According to r²SCAN, Pt<sub>8</sub>Li (space group I4/mmm, tetragonal) has an elastic constant C33 of 329.3 GPa, an elastic constant C44 of 114.6 GPa, a Poisson's ratio (Hill average) of 0.329, a longitudinal speed of sound in a polycrystal of 4.334 km/s, a transverse speed of sound in a polycrystal of 2.187 km/s and an elastic Debye temperature of 297.2 K.
According to r²SCAN, Ti<sub>5</sub>CoZn<sub>4</sub> (space group P4/mmm, tetragonal) has an elastic constant C33 of 154.8 GPa, an elastic constant C44 of 19.03 GPa, a Poisson's ratio (Hill average) of 0.398, a longitudinal speed of sound in a polycrystal of 5.274 km/s, a transverse speed of sound in a polycrystal of 2.174 km/s and an elastic Debye temperature of 298.9 K.
At the r²SCAN level, zirconium tin carbide MAX phase (space group P6<sub>3</sub>/mmc, hexagonal) shows an elastic constant C33 of 258.0 GPa, an elastic constant C44 of 93.88 GPa, a Poisson's ratio (Hill average) of 0.233, a longitudinal speed of sound in a polycrystal of 5.977 km/s, a transverse speed of sound in a polycrystal of 3.526 km/s and an elastic Debye temperature of 443.1 K.
At the r²SCAN level, Li<sub>2</sub>CaMgCl<sub>6</sub> (space group R3, rhombohedral) shows an elastic constant C33 of 58.75 GPa, an elastic constant C44 of 18.66 GPa, a Poisson's ratio (Hill average) of 0.287, a longitudinal speed of sound in a polycrystal of 5.061 km/s, a transverse speed of sound in a polycrystal of 2.767 km/s and an elastic Debye temperature of 329.6 K.
According to r²SCAN, YSc<sub>4</sub>GaN<sub>6</sub> (space group P3m1, trigonal) (lattice parameters set to YSc<sub>4</sub>InN<sub>6</sub> values) has an elastic constant C33 of 381.8 GPa, an elastic constant C44 of 83.11 GPa, a Poisson's ratio (Hill average) of 0.271, a longitudinal speed of sound in a polycrystal of 7.735 km/s, a transverse speed of sound in a polycrystal of 4.337 km/s and an elastic Debye temperature of 625.6 K.
At the N12 level, PdPbF6 (space group R-3m) shows an elastic constant C33 of 136.1 GPa, an elastic constant C44 of 22.57 GPa, a Poisson's ratio (Hill average) of 0.400, a longitudinal speed of sound in a polycrystal of 3.396 km/s, a transverse speed of sound in a polycrystal of 1.385 km/s and an elastic Debye temperature of 196.8 K.
At the r²SCAN level, PbIn<sub>2</sub>SnO<sub>6</sub> (space group R-3, rhombohedral) shows an elastic constant C33 of 122.7 GPa, an elastic constant C44 of 28.37 GPa, a Poisson's ratio (Hill average) of 0.295, a longitudinal speed of sound in a polycrystal of 4.875 km/s, a transverse speed of sound in a polycrystal of 2.628 km/s and an elastic Debye temperature of 347.7 K.
According to HSE, SbGaCl<sub>6</sub> (space group R-3, rhombohedral) has an elastic constant C33 of 59.16 GPa, an elastic constant C44 of 27.06 GPa, a Poisson's ratio (Hill average) of 0.204, a longitudinal speed of sound in a polycrystal of 3.815 km/s, a transverse speed of sound in a polycrystal of 2.327 km/s and an elastic Debye temperature of 262.0 K.
According to HSE, CaPb2Te3 (space group P-3m1) (on the lattice of SrPb2Te3) has an elastic constant C33 of 54.71 GPa, an elastic constant C44 of 30.14 GPa, a Poisson's ratio (Hill average) of 0.227, a longitudinal speed of sound in a polycrystal of 3.122 km/s, a transverse speed of sound in a polycrystal of 1.855 km/s and an elastic Debye temperature of 185.7 K.
At the GGA-PBEsol level, SrScIr<sub>2</sub>Ga<sub>2</sub> (space group P-3m1, trigonal) shows an elastic constant C33 of 106.0 GPa, an elastic constant C44 of 38.62 GPa, a Poisson's ratio (Hill average) of 0.289, a longitudinal speed of sound in a polycrystal of 3.963 km/s, a transverse speed of sound in a polycrystal of 2.157 km/s and an elastic Debye temperature of 264.7 K.
According to HSE, Rb<sub>2</sub>SnSe<sub>2</sub>O<sub>8</sub> (space group R-3m, rhombohedral) has an elastic constant C33 of 64.16 GPa, an elastic constant C44 of 16.42 GPa, a Poisson's ratio (Hill average) of 0.298, a longitudinal speed of sound in a polycrystal of 3.678 km/s, a transverse speed of sound in a polycrystal of 1.974 km/s and an elastic Debye temperature of 257.7 K.
According to HSE, Hf<sub>6</sub>ZnBi<sub>2</sub> (space group P-62m, hexagonal) has an elastic constant C33 of 152.9 GPa, an elastic constant C44 of 74.40 GPa, a Poisson's ratio (Hill average) of 0.267, a longitudinal speed of sound in a polycrystal of 3.899 km/s, a transverse speed of sound in a polycrystal of 2.197 km/s and an elastic Debye temperature of 259.9 K.